Within one-shot HSE06 on r2SCAN+rVV10 orbitals and geometries, a freestanding (110)-oriented HfO₂ thin film 8 cation layers thick, cut from the ferroelectric orthorhombic Pca2_1 phase (polar axis along c, 2 O per surface replaced by 2 F each, per 36 Å² cell) (remark: this method missed its lab check; the k-mesh can miss a band edge) is found to have an ionisation potential from the bulk valence band maximum averaged over the two faces of 10.48 eV. a freestanding (111)-oriented ZrO₂ thin film 2 cation layers thick, cut from the ferroelectric orthorhombic Pca2_1 phase ([001] polar axis, adsorbate-free, equilibrium in-plane lattice, areas and face polarity taken before relaxation) was studied in HSE06 on r2SCAN+rVV10 geometries (remark: not checked against measurements; the film left that phase as it relaxed, and what it became depends on the search; the k-mesh can miss a band edge), where its ionisation energy of the positively polarised face equals 8.17 eV, its ionization energy of the negative polar surface equals 8.54 eV, its electron affinity (positive polarization face) equals 2.42 eV, its EA (negative polar face) equals 2.79 eV and its theoretical electronic band gap (counting any surface states) equals 5.75 eV.